First-principles data

Calculations on the (001) surface of In [Cmce] (5.1 Å film) with PBEsol yield a mean nearest-neighbour distance of 2.826 angstrom, a distance between the top and bottom atomic planes of the slab of 2.627 angstrom and a shortest interatomic contact of 2.826 angstrom.
Calculations on CoIr [C2/m] with PBE yield a theoretical density of 16.28 g cm⁻³, a mean nearest-neighbour distance of 2.594 angstrom, an a of 9.569 angstrom, a length of lattice vector b of 2.685 angstrom, a lattice constant c of 4.499 angstrom and a conventional unit cell angle β of 117.5 °.